Calculated properties

Formula	Space group	Case	Functional	Polarised reflectance contrast ΔR at 800 nm [points]
NaHg	Pmma	wavelength: 800, thickness: 10	GGA-PBEsol	38